A Zr atom (in a molecule with no bond to the surface; bonded to 3 N and 5 C) of intact adsorbed ZrCp(NMe2)3 on β-Si3N4(0001) with 6.0 NH2 and 6.0 NH per nm² (coverage 0.67 per nm²) was studied in HSE06 ΔSCF on r2SCAN+rVV10 geometries (remark: its lab check passed, but had no case like this; its calibration, in a metal, may not carry over; less sure for a transition metal in a compound), where its Zr 3d5/2 core ionization energy (relative to the vacuum level of the surface with no adsorbate, calibrated using one experimental peak) equals 184.86 eV.
Within HSE06 ΔSCF on r2SCAN+rVV10 geometries, a surface Zr atom (bonded to 6 O, and to O of the adsorbate; 1.7 Å below the adsorbate-free surface's top heavy atom) beside intact adsorbed acetone on OH-terminated m-ZrO$_2$($\bar{1}$11) (4.5 bridging OH nm⁻²) (at a coverage of 0.75/nm²) (remark: its lab check passed, but had no case like this; its calibration, in a metal, may not carry over; a bond of the surface opens; less sure for a transition metal in a compound) is found to have a Zr 3d5/2 core ionization energy (relative to the vacuum level of the surface with no adsorbate, calibrated using one experimental peak) of 186.00 eV.